DFT-r2SCAN predicts that the V_In^{×} defect in tetragonal ordered ScIn0.75Al0.25 (#123) (In-rich limit) has a formation energy of 2.20 eV.
r2SCAN+rVV10 predicts that the (01-1) surface of K2PbO2 (P-1) has a surface energy σ of 0.24 J m⁻².